First-principles data

formula & space group & method & remark & formation enthalpy [eV atom⁻¹] \\
\hline
ScInS2 & R-3m & LDA & doubtful: it includes the strain energy of another functional's geometry & -1.41 \\
hexagonal RhCu3 & P-6m2, No. 187 & mBEEF & - & 0.05 \\